DFT results

Q: What does MACE-MPA-0 (machine-learned potential) give for ordered Cd₀.₂₅Zn₀.₇₅O (Amm2)?
A: The frequency of the lowest Γ-point optical mode (negative values denote imaginary frequencies) is 42.82 cm^-1.

Task: estimate the DFT (PBEsol) result for cubic tungsten trioxide.
Answer: frequency of the lowest Γ-point optical mode (negative values denote imaginary frequencies) -244.0 cm^-1